Simulation summary

| formula | space group | functional | result |
|---|---|---|---|
| orthorhombic BeZn3SeTe2S | Pmm2 | HSE06 | hole mass (harmonic mean over directions) 0.298 m_e; shear modulus (Hill average) 31.61 GPa; Young's modulus (Hill average) 80.60 GPa; highest zone-centre vibration of the computed cell 485.1 cm⁻¹; energy of mixing from BeZn3SeTe3 and BeZn3SeS3 in the Pmm2 structure 32.76 meV/atom; Poisson's ratio (Hill average) 0.275 |
| hexagonal CuYIn | P6_3/mmc | HISS | volume 21.8 Å³ per atom |